Calculated properties

- Mg2Pd2Ga3 [No. 12]: DFT (r2SCAN) mean distance from the Pd site to its 10 nearest neighbours 2.703 Å